Simulation summary

When cubic intermetallic DyLi2Pb (space group Fm-3m, No. 225) (on the lattice of DyPd2Pb) is calculated with TM, the density of states within about 0.2 eV of the Fermi level is 1.846 states/eV per atom, the mean Fermi velocity is 0.741 10⁵ m/s, the spin polarisation near the Fermi level is -84.25 % and the largest spin moment on one atom is 4.326 μB.